With vdW-DF3-opt2, we obtain for WMoS4 (space group P-6m2) (+4.5% biaxial strain in the (0001) plane, other dimensions held) a strain energy of 58.41 meV/atom and a half-trace of the in-plane stress tensor (compression negative) of 10.93 GPa.